- a Si dangling bond (backed by three N) with Al in place of the Si near the interface of SiO2 on Si3N4, 2.0 Å into the amorphous Si3N4 from interface 1: HISS (remark: one site in one model; a metastable level in HSE06; includes a wider rearrangement of the stack; the same calculation in HSE06 missed its lab check) thermodynamic transition level ε(+2/+1) relative to the valence band maximum of amorphous Si₃N₄ 1.45 eV